{"compound": "parallel-stacked bilayer PtSe2 in the AbC BcA configuration", "system": "stacking sequence read from the bottom up, capital letters denote anions", "method": "rev-vdW-DF2", "remark": "not checked against measurements", "VBM relative to the vacuum level above [eV]": -5.430, "conduction band edge with respect to the vacuum level above the slab [eV]": -4.763}
{"compound": "stack of MoSe2, MoSe2 and WSe2 (bottom to top) in AbA BaB CbC stacking", "system": "stacking listed bottom to top, anions in uppercase, layers strained to a common in-plane lattice constant", "method": "rev-vdW-DF2", "remark": "not checked against measurements", "VBM relative to the vacuum level above [eV]": -5.173, "conduction band edge with respect to the vacuum level above the slab [eV]": -4.137}
{"compound": "4-layer WS2 with AbA BcB CaC AcA stacking", "system": "stacking sequence read from the bottom up, capital letters denote anions", "method": "DFT (LDA)", "remark": "not checked against measurements", "VBM relative to the vacuum level above [eV]": -5.342, "conduction band edge with respect to the vacuum level above the slab [eV]": -4.353}
{"compound": "parallel bilayer of GaS on H-MoTe2 in AbA CaaC stacking", "system": "stacking listed bottom to top, anions in uppercase, layers strained to a common in-plane lattice constant", "method": "optB86b-vdW", "remark": "not checked against measurements", "VBM relative to the vacuum level above [eV]": -5.046, "conduction band edge with respect to the vacuum level above the slab [eV]": -3.989}
{"compound": "monolayer of ZrSe2 atop a polar In2S3 monolayer isostructural with α-In2Se3", "system": "cells: 1×1 on 1×1, polar layer: strained to match, dipole toward ZrSe2, fourfold side at the interface", "method": "r2SCAN+rVV10", "remark": "not checked against measurements", "valence band maximum at 0.17 of the way from Γ to M relative to the upper vacuum level [eV]": -5.646, "VBM weight on layer 1 from the bottom [%]": 100, "VBM weight on layer 2 from the bottom [%]": 0.00, "conduction band edge at M with respect to the vacuum level above the slab [eV]": -5.180, "contribution of layer 1 from the bottom to the conduction band minimum [%]": 1, "contribution of layer 2 from the bottom to the conduction band minimum [%]": 99}
{"compound": "5-layer stack of WSe2 in AbA BcB CaC AbA BaB stacking", "system": "stacking sequence read from the bottom up, capital letters denote anions", "method": "rev-vdW-DF2", "remark": "not checked against measurements", "VBM relative to the vacuum level above [eV]": -5.126, "conduction band edge with respect to the vacuum level above the slab [eV]": -4.097}
{"compound": "5-layer stack of MoS2 in AbA BcB CbC AcA CbC stacking", "system": "stacking sequence read from the bottom up, capital letters denote anions", "method": "rev-vdW-DF2 with spin-orbit coupling", "remark": "not checked against measurements", "valence band edge Ev at the zone centre relative to the vacuum above the top surface [eV]": -5.549, "VBM weight on layer 1 from the bottom [%]": 6, "VBM weight on layer 2 from the bottom [%]": 28, "VBM weight on layer 3 from the bottom [%]": 39, "VBM weight on layer 4 from the bottom [%]": 22, "VBM weight on layer 5 from the bottom [%]": 5}
{"compound": "bilayer heterostructure of H-WSTe atop MoSe2 (stacking sequence AbA BaB, Te-W-S with Te at the interface)", "system": "stacking listed bottom to top, anions in uppercase, layers strained to a common in-plane lattice constant", "method": "rev-vdW-DF2", "remark": "not checked against measurements", "VBM relative to the vacuum level above [eV]": -6.002, "conduction band edge with respect to the vacuum level above the slab [eV]": -5.359}